DFT results

* Co4MoNb(10-10) slab (space group P-3m1, no. 164), t_film = 4.0 Å: LDA+SOC (remark: doubtful) work function 4.52 eV
* SSi, S_Si⁰ in a sheet, supercell of 48 atoms: SOGGA (remark: doubtful) work function 5.49 eV
* HfIr2Mg(110) slab (space group Fm-3m, no. 225), t_film = 6.7 Å: r2SCAN meta-GGA work function 4.47 eV
* D022 NbAl3 (space group I4/mmm), (100) surface, 5.7 Å film: DFT (PBEsol) work function 4.46 eV
* IrRuSc2, (110) film, roughly 9 Å in thickness, outermost Ir sites occupied by Ag: HSE06 hybrid DFT work function 4.19 eV
* Cr3W(110) slab (space group Fm-3m, no. 225), t_film = 4.1 Å: HSE06 hybrid DFT work function 4.76 eV
* Fe2NiPd3, (100) film, ~12 Å slab cut parallel to {112} of the tetragonal parent structure, with Mn occupying the outermost Fe sites: HSE06 hybrid DFT work function 4.06 eV
* Ir2TaTi(110) slab (space group P4/mmm, no. 123), t_film = 4.1 Å: HSE06 hybrid DFT work function 4.40 eV